{"formula": "Mg at the Σ5 (310)[001] symmetric tilt grain boundary in fcc Al", "case": "one solute atom per 1.01 nm²", "xc": "r2SCAN meta-GGA", "remark": "this method missed its lab check", "minimum segregation energy over all sites, relative to a substitutional site in bulk Al (negative if bound) [eV]": -0.59}